First-principles data

formula & symmetry & theory & remark & result \\
\hline
BaPb2Ti3O9 & Cmmm, #65 & revPBE & doubtful & electron effective mass m* 0.67 m_0 \\
Cd2PI & R3m, #160 & PET-OMat-S+D3(BJ) (machine-learned potential) & - & c44 2.04 GPa \\
ThRu2Ge2 & I4/mmm, #139 & r2SCAN+rVV10 & - & N(E) within ~0.2 eV of EF 0.435 states/eV per atom \\
ScSn2 & Fd-3m, #227 & DFT (r2SCAN) & - & N(E) within ~0.2 eV of EF 1.166 states/eV per atom \\